HSE06 run on As1 Sb1 Te3 (100) in No. 12, terminated by Te over AsTe, from the bulk band edges finished: IP = 4.82 eV
r²SCAN with HSE06 band edges run on heidornite (Na2Ca3B5O8(SO4)2(OH)2Cl), V_H, defect formation energy minimized over growth conditions finished: formation energy ΔE_f with the Fermi level at the center of the bandgap = 0.73 eV
r²SCAN run on FePd0.25Ni0.75 in P4/mmm, random alloy finished: volume = 11.8 Å³ per atom
r²SCAN run on Mg1 O3 Pd1 (10-11) in No. 161, terminated by O over Pd, O and Mg finished: vacuum work function = 6.19 eV
r²SCAN+rVV10 with HSE06 band edges run on antifluorite K2PtCl6, F_Cl, in equilibrium with the competing phases the host would decompose into finished: energy of formation for net charge 0 with the electron chemical potential at the VBM = 0.24 eV
r²SCAN run on Ca1 Cu2 O3 in No. 59 finished: volume = 12.2 Å³ per atom
r²SCAN run on C in Fd-3m, Sn on C's site next to Sn on C's site (remark: Sn_C–Sn_C(+1) may not be converged; Sn_C–Sn_C(0) may not be converged) finished: (0/+) defect level above the top of the valence band = 1.69 eV
r²SCAN run on La6Ti3S14 in P3, (01-11) surface, ending in half a plane of LaS over La, from the bulk band edges finished: electron affinity = 3.30 eV